First-principles data

[PET-OMat-S (machine-learned potential)] tetragonal magnesium zinc selenide (MgZn2Se3) (space group I-4m2, tetragonal), ε_biax = -2% in the (001) plane: energy relative to the unstrained cell = 4.140 meV/atom, mean in-plane stress, positive in tension = -1.365 GPa